Computed values

| formula | space group | case | functional | remark | result |
|---|---|---|---|---|---|
| surface-bound CH$_{3}$I on aluminum-terminated Ni$_{2}$Al$_{3}$(10$\bar{1}$1) | - | - | rev-vdW-DF2 | - | shortest interfacial I–Al bond, adsorbate I to surface Al 2.83 Å; intramolecular C–H bond length of the adsorbed species 1.09 Å; intramolecular C–I bond length of the adsorbed species 2.25 Å |
| amorphous HfO$_{2}$/amorphous InGa$_{3}$Zn$_{2}$O$_{8}$ heterostructure | - | Hf atom (bonded to 6 O at 2.00 to 2.25 Å; 2.6 Å from the defect's centre; 0.1 Å into the amorphous HfO2 from the interface) at an O vacancy (charge +2; 2.0 Å into the amorphous HfO2 from the interface) in a stack | r2SCAN ΔSCF on HSE06 geometries | atoms' shifts narrowly missed their lab check; one small model of the interface; the frozen core made Hf's shifts 21% too large in test molecules | Hf 4f binding energy shift relative to the average inside the defect-free amorphous HfO$_{2}$ 0.54 eV |
| formation of OH* and H* from H$_{2}$O* on the Ru(10$\bar{1}$5) slab with EtCp preadsorbed at a surface density of 1.8 nm⁻² | - | cell cross-section 1.69 nm^2 | rev-vdW-DF2 | - | transition-state O–H bond length for the bond being broken 1.37 Å; TS imaginary mode frequency with a frozen slab (absolute value) 1062 cm-1; net QTAIM charge on the adsorbate in the transition state -0.35 e; zero-point energy contribution to the forward activation barrier -0.18 eV |
| amorphous indium zinc oxide with an atomic In:Zn ratio of 2:1 | - | O atom (bonded to 3 In and 1 Zn at 1.87 to 2.35 Å), melt-quench model no. 3, without defects | r2SCAN meta-GGA | such values missed their lab check; a learned potential made the glass | ¹⁷O quadrupolar coupling constant C_Q 1.92 MHz; η (EFG) 0.80 |
| third transition state in the aqueous oxidation of the Si-Sb bond of SiH2(OH)-SbH2 (a cluster model of antimony-doped silicon) by H2O2 with NH3 | - | 3 further explicit waters, etchant at 1 mol/L, its parts already together, multistep oxidation; at this point: Sb-O forms, O-O breaks and H transfer | ωB97M-V/SMD//B3LYP-D4 | - | Wiberg index of the scissile Si–Sb bond to the leaving group 0.23; q$_{IAO}$(central Si) 1.29 e; charge of the departing Sb atom in the intrinsic atomic orbital basis -0.50 e |
| the aqueous cleavage of the Ge-Ge bond of Ge(GeH3)3-GeH3 (a cluster model of germanium) by acid hydrolysis with H3O⁺ | - | 3 further explicit waters, etchant at 1 mol/L, direct path with no adduct | ωB97M-V/SMD//B3LYP-D4 | this method missed its lab check | Gibbs free energy of the reactant complex relative to the separated reactants at 25 °C 32.1 kJ mol⁻¹; Gibbs energy at 25 °C of the activated complex (forming Ge···O, breaking Ge···Ge, transfer of 2 H) minus that of the isolated reactants 193.5 kJ mol⁻¹; product-complex free energy at 25 °C, referenced to the free reactants 54.3 kJ mol⁻¹ |
| gaseous GeMe(vinyl) | - | name: methyl(vinyl)germanium | G0W0@ωB97X-D3(BJ)//ωB97X-D3(BJ) | not checked against measurements | binding energy of occupied level 8 counted down from the HOMO, degenerate levels counted once 22.2 eV; binding energy of occupied level 9 counted down from the HOMO, degenerate levels counted once 24.2 eV |
| layered hexagonal (held flat) Zn0.67Mg0.33O with Y on 12.5% of the cation sites and compensating vacancies on 6.25% of the cation sites | - | stress-free, one quasi-random Zn23Mg16Y6O48 cell | r2SCAN+rVV10 | not checked against measurements | relative energy (wurtzite phase = 0) 14.6 meV per formula unit |
| hydroxylated monoclinic HfO$_{2}$ ($\bar{1}$11) facet with 2.3 terminal OH and 2.3 μ-OH groups per nm² | - | C atom (in C13H17Hf; bonded to H, 2 C and Hf; one of 8 alike) of the adsorbed product of the step O-H* + Hf(MeCp)2Me(OMe) → O-Hf(MeCp)2Me* + MeOH, adsorbate coverage of 0.76 per nm² | r2SCAN ΔSCF on r2SCAN+rVV10 geometries | not checked against measurements; the product may have lower forms | core-level C 1s binding-energy shift (relative to C bonded to H, 2 C and Hf in gaseous Hf(MeCp)2Me(OMe), a mean over 4 such atoms) -0.25 eV; initial-state part of the C 1s shift (relative to C bonded to H, 2 C and Hf in gaseous Hf(MeCp)2Me(OMe), a mean over 4 such atoms) 0.59 eV; final-state (screening) part of the C 1s shift (relative to C bonded to H, 2 C and Hf in gaseous Hf(MeCp)2Me(OMe), a mean over 4 such atoms) -0.84 eV |
| OsAl | Pm$\bar{3}$m | Ti diffusion via vacancies, starting from Ti_Os + V_Os, lowest-energy pair with Ti moved to the Al site | r2SCAN meta-GGA | - | Q$_{B}$(Ti, TS) from Bader charge analysis 1.40 e; magnetic moment of Ti at the transition state 0 μB; relaxation volume at the saddle point 7.9 Å3; nearest titanium-osmium distance at the transition state 2.42 Å; nearest titanium-aluminum distance at the transition state 2.77 Å |
| the gas-phase protolysis GeCl3NH2 + NH3 → GeCl2(NH2)2 + HCl | - | - | transition-state theory with Eckart tunneling on PBE0-D3(BJ)//ωB97X-D3(BJ) | the same calculation in ωB97M-V missed its lab check on rates | log10(k$_{∞}$/cm³ molecule⁻¹ s⁻¹) at 100 °C -18.2; log10(k$_{∞}$/cm³ molecule⁻¹ s⁻¹) at 200 °C -17.3; log10(k$_{∞}$/cm³ molecule⁻¹ s⁻¹) at 300 °C -16.7; log10(k$_{∞}$/cm³ molecule⁻¹ s⁻¹) at 400 °C -16.3 |
| Ir(111) (clean surface) | - | ordered monolayer of the thiol C11H24S (R-SH → RS* + ½ H2, R = undecyl), packing density 3.93 molecules/nm², 1 per supercell | BEEF-vdW on rev-vdW-DF2 geometries | not checked against measurements; a thicker slab probably binds a little more strongly | reaction energy per molecule relative to the uncoated surface and gas-phase molecules (negative = favorable) -2.05 eV |